DFT results

* Cd31Be8NbTe40 (space group P1): r2SCAN+rVV10 cell volume per atom 31.6 Å3/atom
* Fe3CoAl4 (space group P4/mmm): DFT (r2SCAN) total magnetic moment per atom 0.00 μB per atom
* Sc2Ni2Sn (space group P4/mbm), (100) surface, no spin: DFT (r2SCAN) electron work function 3.32 eV
* CaSbF5 (space group Cc), (11-2) surface: DFT (r2SCAN) surface energy γ 0.32 J/m^2
* Ca4ZnO5 (space group C2/m): DFT (r2SCAN) calculated density 3.94 g/cm3, energy above the lowest-energy combination of other phases 62 meV atom⁻¹, cohesion energy 5.23 eV atom⁻¹
* Pr15BiI16O80 (space group C2): DFT (r2SCAN) cell volume per atom 14.9 Å3/atom
* GaAlO3 (space group R32), (0001) surface: DFT (r2SCAN) surface energy γ 1.52 J/m^2
* CuUF6 (space group R-3): hybrid DFT (HSE06) computed Eg 1.01 eV
* Hg3BeSe4 (space group I-42m), Mn interstitial: r2SCAN+rVV10 (remark: may include the filling of a band, with the framework broken) E_bind (single Mn interstitial) -0.68 eV
* Bi2Sn3Se6 (space group R-3m): hybrid DFT (HSE06) computed direct gap Eg^dir 0.54 eV, computed E_gap with SO coupling 0.16 eV
* CaTi3O7 (space group Pnma): r2SCAN+U compression modulus 46 GPa
* V4Ga2N (space group I4_1/amd): DFT (r2SCAN) total magnetic moment per atom 0.34 μB per atom
* ScZr4N4 (space group C2/m), (201) surface: DFT (r2SCAN) surface energy γ 1.79 J/m^2
* TcSi15C16 (space group I-43m): DFT (r2SCAN) (remark: the magnetic order is undecided) total magnetic moment per atom 0.03 μB per atom
* Co6AlSi (space group P4/mmm): DFT (r2SCAN) elongation of the Wulff shape 1.002, flatness of the Wulff construction 1, Wulff-shape surface energy Σγ_hkl A_hkl/ΣA_hkl 2.19 J/m^2, formation energy ΔEf for a 5 nm crystallite -0.047 eV atom⁻¹, sphericity of the Wulff shape 0.93
* Bi24PtSb7Se48 (space group Cm): r2SCAN+rVV10 cell volume per atom 29.1 Å3/atom
* CaLaScSi2 (space group P4/mbm): DFT (r2SCAN) average formation energy E_f for a vacancy set 2.00 eV
* Ta2Te (space group P4/nmm): r2SCAN+rVV10 area-normalized exfoliation energy 32.1 meV Å⁻², E_exf (no vdW term) 9.96 meV Å⁻²
* Ag2CdGeSe3S (space group Cm), (001) surface: r2SCAN+rVV10 semi-local DFT electron affinity (EA) 4.62 eV, VBM depth below vacuum (semi-local functional) 5.13 eV
* LaSb3Se6 (space group P2_1/m): HSEsol computed direct gap Eg^dir 1.18 eV, calculated density 5.73 g/cm3, energy above the lowest-energy combination of other phases 5 meV atom⁻¹
* NaPb2Se3 (space group Immm): r2SCAN+rVV10 calculated density 6.98 g/cm3, energy above the lowest-energy combination of other phases 32 meV atom⁻¹, cohesion energy 3.32 eV atom⁻¹, electronic DOS g(EF) 0.55 per eV per atom
* Ba5Tl2I2 (space group Cmce), (401) surface: r2SCAN+rVV10 electron work function 2.36 eV
* NaCr3O8 (space group C2/m): r2SCAN+U compression modulus 45 GPa
* ThNb2O7 (space group Cmcm): DFT (r2SCAN) total magnetic moment per atom 0.00 μB per atom